{"formula": "MoS2", "case": "sheet", "xc": "PBE0@PBE", "calculated band gap [eV]": 2.8}
{"formula": "Fe2Co", "sg": "#155", "case": "-0.75% (0001) biaxial strain", "xc": "DFT (LDA)", "calculated band gap [eV]": 0.0}
{"formula": "ordered Sn0.25Ge0.75C", "sg": "#12", "xc": "DFT (r2SCAN)", "calculated band gap [eV]": 0.4}
{"formula": "Sr3PbF8", "sg": "#65", "xc": "mBJ", "calculated band gap [eV]": 6.9}